DFT results

At the PBE0-D3(BJ)//ωB97X-D3(BJ) level, the gas-phase ion-pair formation e⁻ + Fe(chd)(CO)2 → Fe(CO)2⁻ + chd⁺ + e⁻ (chd: 1,3-cyclohexadiene) (remark: not checked against measurements; the double hybrid and the other functionals disagree; a ground state's spin is unsure) shows a minimum energy thermochemically required for the reaction at 0 K of 8.57 eV.
According to B2GP-PLYP-D3(BJ)//ωB97X-D3(BJ), the gas-phase dissociative electron attachment e⁻ + PCl2 → PCl + Cl⁻ (remark: not checked against measurements) has a minimum energy thermochemically required for the reaction at 0 K of -0.27 eV.
According to CCSD(T)//ωB97X-D3(BJ), F-atom loss on electron ionization of gaseous BF(NH2) (products: B(NH2)⁺ + F + 2 e⁻) (remark: not checked against measurements) has a minimum energy thermochemically required for the reaction at 0 K of 14.54 eV.
At the CCSD(T)//ωB97X-D3(BJ) level, the gas-phase dissociative ionization e⁻ + Ni(OH)2 → Ni(OH)⁺ + OH + 2 e⁻ (remark: not checked against measurements) shows a minimum energy thermochemically required for the reaction at 0 K of 12.57 eV.
At the r2SCAN-D4//ωB97X-D3(BJ) level, the gas-phase dissociative electron attachment e⁻ + IrCp(py) → Ir(py)⁻ (as loosely held pieces) + Cp (py: pyridine) (remark: not checked against measurements; a ground state's spin is unsure) shows a minimum energy thermochemically required for the reaction at 0 K of 4.48 eV.
According to PBE0-D3(BJ)//ωB97X-D3(BJ), the gas-phase dissociative ionization e⁻ + Se(OH)2 → Se(OH) + OH⁺ + 2 e⁻ (remark: not checked against measurements) has a minimum energy thermochemically required for the reaction at 0 K of 15.76 eV.
At the ωB97M-V//ωB97X-D3(BJ) level, the gas-phase dissociative electron attachment e⁻ + ZnEt(NEtMe) → Zn(NEtMe) + C2H5⁻ (remark: not checked against measurements) shows a minimum energy thermochemically required for the reaction at 0 K of 3.26 eV.
According to ωB97M-V//ωB97X-D3(BJ), the loss of H⁻ from AlH(OH) on gas-phase electron attachment to leave neutral Al(OH) (remark: not checked against measurements) has a minimum energy thermochemically required for the reaction at 0 K of 0.54 eV.
According to PBE0-D3(BJ)//ωB97X-D3(BJ), the CuBr + Br⁺ + 2e⁻ channel in the electron ionization of gas-phase CuBr2 (remark: not checked against measurements; the double hybrid and the other functionals disagree) has a minimum energy thermochemically required for the reaction at 0 K of 14.07 eV.
According to B2GP-PLYP-D3(BJ)//ωB97X-D3(BJ), the gas-phase electron-impact dissociative ionization MgBr(NH2) + e⁻ → NH2⁺ + MgBr + 2e⁻ (remark: not checked against measurements) has a minimum energy thermochemically required for the reaction at 0 K of 14.54 eV.
At the r2SCAN-D4//ωB97X-D3(BJ) level, the gas-phase dissociative electron attachment e⁻ + SiCpF2 → SiF2 + Cp⁻ (remark: not checked against measurements) shows a minimum energy thermochemically required for the reaction at 0 K of -0.49 eV.
According to ωB97M-V//ωB97X-D3(BJ), the gas-phase dissociative electron attachment e⁻ + Si(O)MeF → SiMeF⁻ + O (remark: not checked against measurements) has a minimum energy thermochemically required for the reaction at 0 K of 5.86 eV.